Simulation summary

DFT (r2SCAN) gives monoclinic La₃Pt₄Cu₂ [No. 12] (remark: metallic, and in good metals electrons carry most of the heat) a Pugh's ductility index (B/G) of 5.52, a vl of 3.37 km s⁻¹, a transverse speed of sound of 1.29 km s⁻¹, a mean sound velocity vm of 1.46 km s⁻¹, a Debye temperature of 155 K and a minimum phonon thermal conductivity of 0.42 W m⁻¹ K⁻¹.
r2SCAN+rVV10 gives rhombohedral La₈As₄P₃S [No. 166] (remark: metallic, and in good metals electrons carry most of the heat) a Pugh's ductility index (B/G) of 1.64, a vl of 4.95 km s⁻¹, a transverse speed of sound of 2.87 km s⁻¹, a mean sound velocity vm of 3.19 km s⁻¹, a Debye temperature of 312 K and a minimum phonon thermal conductivity of 0.64 W m⁻¹ K⁻¹.
DFT (r2SCAN) predicts that tetragonal Zn₁₁Sn [No. 141] has an ε2^inter(3 eV) of 10 and an ε2^inter(5 eV) of 1.8.
DFT (r2SCAN) predicts that Fe15Pd [Pm-3m] has a V/N of 12 A^3/atom.
r2SCAN+rVV10 predicts that InNpBr4 [C2/c] has an electron density-of-states effective mass of 18 m₀, an effective density of states in the conduction band at room temperature of 2e+21 per cm³, an E(next same-spin CB) − E(lowest CB) of 0.00 eV, a spin splitting between the conduction band edges of 0.79 eV, a hole eff. mass of 7.2 m₀ and a valence-band density-of-states effective mass of 6.2 m₀.
DFT (r2SCAN) gives tetragonal TiFeIn₅ [No. 123] a ρλ along the worst axis of 26.1 ×10⁻¹⁶ Ω m².
r2SCAN+U gives triclinic ScHfV₂O₆ [No. 1] an energy above hull (E_hull) of 36 meV atom⁻¹, a density ρ of 6.20 g/cm3 and a formation energy E_f calculated with spin–orbit coupling (SOC) of -3.178 eV atom⁻¹.
DFT (r2SCAN) gives Ca4GeN4 [P-1] a compression modulus of 97 GPa.